Formula, Symmetry, System, Method, Result
ordered Sn0.25Si0.75, P-4m2, -1.5% uniaxial deformation along [100], DFT-r2SCAN, strain-induced change in total energy 2.285 meV/atom; applied uniaxial stress (σ > 0 for tension) -2.118 GPa
ordered In0.5Al0.5Sb, R3m, "+1.5% equibiaxial strain in (0001), other strain components zero", DFT-HSE06, calculated lowest direct band-gap energy E_dir 0.894 eV